tetragonal MnPtZn<sub>2</sub> intermetallic in I4/mmm, tetragonal by r2SCAN → volume per atom 14.2 Å³/atom
triclinic Cu<sub>4</sub>S<sub>2</sub>Cl<sub>5</sub> in P-1, triclinic by r2SCAN → C<sub>24</sub> 12.9 GPa, C<sub>25</sub> 5.3 GPa, C<sub>26</sub> 9.0 GPa, C<sub>34</sub> 18.1 GPa, C<sub>35</sub> 8.4 GPa, C<sub>36</sub> 4.4 GPa
cubic La<sub>4</sub>PtAl<sub>12</sub> intermetallic in Im-3m, cubic by r2SCAN → number of electrons in occupied 5d states per La atom 2.7, centre of gravity of the occupied La 5d states with respect to the Fermi energy -2.34 eV, number of electrons in occupied 4f states per La atom 0.1, centre of gravity of the occupied La 4f states with respect to the Fermi energy -1.42 eV, number of electrons in occupied 5d states per Pt atom 9.0, centre of gravity of the occupied Pt 5d states with respect to the Fermi energy -3.98 eV
monoclinic V<sub>2</sub>Ni<sub>6</sub>Rh intermetallic in C2/m, monoclinic by r2SCAN → imaginary part of the interband dielectric function at 0.5 eV 87, imaginary part of the interband dielectric function at 0.75 eV 72, imaginary part of the interband dielectric function at 1 eV 55, imaginary part of the interband dielectric function at 1.25 eV 53, imaginary part of the interband dielectric function at 1.5 eV 60, imaginary part of the interband dielectric function at 2 eV 48
monoclinic thorium plutonium nitride (Th2PuN5) in C2/c, No. 15 by r2SCAN → hole effective mass along the b axis 0.82 m_e, hole effective mass m<sub>h</sub>* at 3° from [100] 1.6 m_e, m<sub>h</sub>* (3° from c*) 4.6 m_e
tetragonal BiAuOTe in P4/nmm, tetragonal by r2SCAN → m<sub>e</sub>* (DOS) 0.33 m_e, effective density of states at the conduction band edge at room temperature 4.7e+18 per cm³, ΔE to next CB 0.13 eV, hole effective mass 0.41 m_e, hole DOS mass m<sub>dh</sub> 1.8 m_e, 300 K effective density of valence-band states N<sub>V</sub> 6.2e+19 per cm³
monoclinic (C<sub>3</sub>H<sub>6</sub>O)(Br<sub>2</sub>) in C2/c, monoclinic by r²SCAN+rVV10 → mean Bader charge on carbon atoms 0.29 e, mean Bader charge on hydrogen atoms 0.07 e, mean Bader charge on oxygen atoms -1.16 e, mean Bader charge on bromine atoms -0.04 e
orthorhombic Ti<sub>2</sub>VPd intermetallic in Ama2, orthorhombic by r2SCAN → largest sphere-integrated spin magnetisation 1.50 Bohr magnetons, energy of the lowest competing magnetic order relative to the lowest altermagnetic order -40 meV per magnetic atom
C6H6N4S4 in C2/c by r²SCAN+rVV10 → number of electrons in occupied 3p states per S atom 3.8, DOS-weighted average of E − E<sub>VBM</sub> over occupied S 3p states -3.28 eV
orthorhombic SrGe<sub>2</sub>B<sub>2</sub>O<sub>8</sub> in Pnma, orthorhombic by r2SCAN → C<sub>44</sub> 53.0 GPa, C<sub>55</sub> 65.9 GPa, C<sub>66</sub> 45.0 GPa
cubic MgRh<sub>2</sub>Sn intermetallic in Fm-3m, cubic by r2SCAN → λ<sub>dip</sub> (reflectance) 650 nm, reflectance at the local minimum of the reflection spectrum 47 %
Sc3Pd2PtIn3 in P-62m by r2SCAN → electric field gradient V<sub>zz</sub> at Sc 0.64 ×10²¹ V/m², Sc quadrupolar asymmetry parameter η<sub>Q</sub> 0.37, magnitude of e²qQ/h at the Sc site 3.41 MHz, highest NQR transition frequency for Sc 0.721 MHz, electric field gradient V<sub>zz</sub> at Pd 14.9 ×10²¹ V/m², Pd quadrupolar asymmetry parameter η<sub>Q</sub> 0.00
trigonal HfTiInN (hafnium titanium indium nitride) in P-3m1, trigonal by r2SCAN → ρλ figure of merit along the worst transport axis 42.1 ×10⁻¹⁶ Ω m²
Mn2ZrF8 in I-4 by r²SCAN with spin–orbit coupling → MAE/V 0.035 MJ/m³, E<sub>MCA</sub> 0.015 meV per magnetic atom
tetragonal MoMnGe (molybdenum manganese germanide) in I4/mmm, tetragonal by r2SCAN → NN Mn–Ge separation 2.58 Å, NN Mo–Ge separation 2.60 Å
LaSb2P in Pm by r²SCAN+rVV10 → NN Sb–P separation 2.50 Å, first-neighbor distance r(Sb–Sb) 2.90 Å, NN La–P separation 3.08 Å